{"formula": "RuAl(110) on ZrO2-ended BaZrO3(001) (cubic perovskite structure)", "xc": "r2SCAN+rVV10", "interfacial spacing d [angstrom]": 2.17}